DFT results

r²SCAN predicts that KBaHgSb in P42/mmc has a median energy of the optical transitions of 2.019 eV and an energy relative to the F-43m order of 15.82 meV/atom.
r²SCAN gives Pb3Te2Br2 in C2/m (+1.5% biaxial strain in the (001) plane) a median energy of the optical transitions of 3.334 eV, an energy relative to the unstrained cell of 2.542 meV/atom and a mean in-plane stress, positive in tension of 0.725 GPa.
r²SCAN predicts that pyrochlore Lu2Pt2O7 has a median energy of the optical transitions of 5.772 eV.
r²SCAN predicts that La3Cu3Sb4 in I-43d has a median energy of the optical transitions of 2.455 eV.
HSE06+BSE predicts that PbZrF6 in Cmme has a median energy of the optical transitions of 7.716 eV.
GGA-PBEsol gives Y6WO12 in R-3 (at 4 gigapascals) a median energy of the optical transitions of 8.443 eV.
HSE06+BSE predicts that SrMg2Te3 in P-3m1 has a median energy of the optical transitions of 4.257 eV.
r²SCAN gives Zn3Al2S5Se in R3 (under biaxial strain of +3% in the (0001) plane) a median energy of the optical transitions of 6.798 eV, an energy relative to the unstrained cell of 11.23 meV/atom and a mean in-plane stress, positive in tension of 2.821 GPa.
r²SCAN gives Rb2SbSeCl5 in I4mm a median energy of the optical transitions of 6.903 eV.
HSE06+BSE predicts that As4GeS8 in F-43m has a median energy of the optical transitions of 3.852 eV.
r²SCAN predicts that Li8Se3SO16 in P2 has a median energy of the optical transitions of 11.03 eV.
r²SCAN gives LaYbH2O4 in Pm (under biaxial strain of -2.4% in the (100) plane) (remark: 4f levels left out) a median energy of the optical transitions of 10.42 eV, an energy relative to the unstrained cell of 8.511 meV/atom and a mean in-plane stress, positive in tension of -4.742 GPa.
Hartree-Fock predicts that BaLu2PdO5 in P4/mbm (lattice parameters set to BaLa2PdO5 values) has a median energy of the optical transitions of 19.85 eV.
HSE06+BSE gives KAlSe2 in I4/mcm (+2.4% biaxial strain in the (001) plane) a median energy of the optical transitions of 5.846 eV.
r²SCAN predicts that cubic Mg2Ge has a median energy of the optical transitions of 3.246 eV.
r²SCAN gives Rb2TlPO4 in Imm2 (lattice parameters set to K2TlPO4 values) a median energy of the optical transitions of 10.52 eV.
HSE gives YbFCl in P4/nmm (at 12 gigapascals) a median energy of the optical transitions of 12.73 eV.
r²SCAN predicts that stannite Cu2ZnGeS4 in I-42m (+2% uniaxial strain along [001]) has a median energy of the optical transitions of 5.089 eV, an energy relative to the unstrained cell of 1.309 meV/atom and a uniaxial stress, positive in tension of 1.294 GPa.
GGA-PBEsol gives Hf2N2Se in P63/mmc a median energy of the optical transitions of 5.337 eV.
GGA-PBEsol gives TaVP2O10 in P4mm (at 2 GPa) a median energy of the optical transitions of 5.950 eV.
r²SCAN predicts that InSO3H in P-1 has a median energy of the optical transitions of 8.408 eV.
GGA-PBEsol gives Zn8S5Se2Te in P3m1 (-1.5% biaxial strain in the (0001) plane) a median energy of the optical transitions of 5.537 eV, an energy relative to the unstrained cell of 4.814 meV/atom and a mean in-plane stress, positive in tension of -2.226 GPa.
GGA-PBEsol gives Ca4TeSF4 in Cmmm (ε = +2.4% along [010], all other strain components zero) a median energy of the optical transitions of 5.580 eV, an energy relative to the unstrained cell of 3.103 meV/atom and a uniaxial stress, positive in tension of 2.663 GPa.
mBJ predicts that ordered CdS0.8Se0.2 in I4/m (-1% [001] uniaxial strain) has a median energy of the optical transitions of 5.556 eV.
DFT-LDA gives SiCl4 in I-43m (at 1.5 gigapascals) a median energy of the optical transitions of 9.733 eV and a hole mass (harmonic mean over directions) of 1.680 m_e.
r²SCAN predicts that HfGeO4 in C2/m (on the lattice of TiGeO4) has a median energy of the optical transitions of 11.03 eV.
r²SCAN predicts that HfZrTiS3Se3 in Cm has a median energy of the optical transitions of 2.812 eV.
r²SCAN gives post-perovskite MgGeO3 in Cmcm (-2% biaxial strain in the (100) plane) a median energy of the optical transitions of 12.06 eV, an energy relative to the unstrained cell of 12.11 meV/atom and a mean in-plane stress, positive in tension of -10.51 GPa.
r2SCAN+D3(BJ) predicts that GeCl3 in R-3 (at 2 gigapascals) has a median energy of the optical transitions of 9.119 eV.
BEEF-vdW predicts that thortveitite-type Sc2Ge2O7 has a median energy of the optical transitions of 8.068 eV.
PBEsol+D3(BJ) gives cubic KCdF3 in Pm-3m (on the lattice of RbCdF3) a median energy of the optical transitions of 12.47 eV.
HLE17 gives BNH5F in Cmc21 a median energy of the optical transitions of 15.15 eV.